DFT results

PBE0@PBE run on SnMgO2 in P21/m, -0.5% biaxial strain in the (001) plane finished: theoretical band gap = 3.25 eV